[r²SCAN] Rh3Tl2NaO8 (space group R3m): enthalpy of formation = -1.0 eV atom⁻¹